Simulation summary

tetragonal Co4Pd4PtNi4 (I4/m) | optPBE-vdW | DOS near EF (about ±0.4 eV) 1.219 states/eV per atom | near-EF spin polarization -63.72 % | max. atomic spin moment ms 1.834 Bohr magnetons
Sn2Si3C2Ge3 (C2), Pb substituting for Sn, 1 in 6 | r²SCAN+rVV10 | calculated width of the largest electronic gap close to EF 0.209 eV | calculated highest occupied to lowest unoccupied eigenvalue gap 0.209 eV
hexagonal BeLa3CrS7 (P63), neutral S vacancy (V_S) (site 1 of 3), cell size N_atoms = 24 | DD-r²SCANH (remark: not the ground state) | calculated width of the largest electronic gap close to EF 1.226 eV | calculated highest occupied to lowest unoccupied eigenvalue gap 0.596 eV | total magnetization of the cell 8 Bohr magnetons | max. atomic spin moment ms 3.667 Bohr magnetons
(100) orthorhombic BaCaZnP2 surface (Cmc21), 4.2 Å thin film | PBEsol | ionisation energy 2.56 eV
Ge3Si2 (I-4m2), Sn substituting for Si (site 1 of 2), 1 in 20 | r2SCAN | ΔE_sub 0.30 eV
monoclinic RbLiMoO4 (Cc), Na incorporated on the Li sublattice (Na_Li), 1 of 4 replaced | PBEsol | ΔE_sub 0.82 eV
trigonal NaGeBiTe3 (P3m1), neutral Bi vacancy (V_Bi), cell size N_atoms = 24 | HSE06 (remark: doubtful) | total magnetization of the cell 1 Bohr magnetons
BaAl2S4, thin (100)-oriented layer, slab thickness of about 8 Å, surface indexed in the ordered cell | PBEsol | cell parameter a 5.878 Å | lattice parameter b 7.672 Å | nearest-neighbor distance averaged over all atoms 2.389 Å | vertical distance between the top and bottom atoms 6.293 Å
beta-Ti3Au (Pm-3n) | optB88-vdW | DOS near EF (about ±0.4 eV) 1.153 states/eV per atom
CoNi2Se4 (C2/m), (010) surface, 9.0 Å film | PBEsol | work function 4.97 eV
Ga5Al3N4P4 (R3m), C substituting for N (site 2 of 4), 1 in 12 | r2SCAN | cell parameter a 3.496 Å | unit cell dimension c 70.25 Å | average bond length at the dopant site (4 nearest neighbors) 2.040 Å | change in cell volume per atom 0.312 %
NaBGeO4 (I-4) | PBEsol | shear modulus (VRH average) 47.41 GPa | Hill Young's modulus EH 121.2 GPa | elastic constant C11 173.3 GPa | elastic constant C12 45.81 GPa | elastic constant C13 64.42 GPa
PtNi2B (Cmcm), (001) surface, 10.5 Å film | LDA | DOS near EF (about ±0.2 eV) 0.627 states/eV per atom
tetragonal MgLa2Y (P4mm), Hf incorporated on the Y sublattice (Hf_Y), 1 of 8 replaced | r²SCAN+SOC (remark: doubtful: the cells may differ in a second way, such as a distortion that only some of them made, so their differences needn't come from the stated change) | DOS near EF (about ±0.4 eV) 1.161 states/eV per atom
chalcopyrite CdSiAs2 (I-42d), Cl substituting for As, 1 in 16 | PET-OMAD-S (machine-learned potential) | ΔE_sub 0.32 eV
orthorhombic Co4NiAg3 (Pmm2) | r2SCAN | DOS near EF (about ±0.4 eV) 0.760 states/eV per atom | near-EF spin polarization -63.69 % | max. atomic spin moment ms 2.053 Bohr magnetons